Simulation summary

Pnma YF3(010) on Fm-3m NbN(100); r2SCAN+rVV10 (remark: this method missed its lab check); electronic permittivity of the film along the normal: 2.59
In3Pt–HfO2 interface; DFT (r2SCAN) (remark: a learned potential made the glass; this method failed a lab check: effective work function on HfO₂); effective work function: 4.033 eV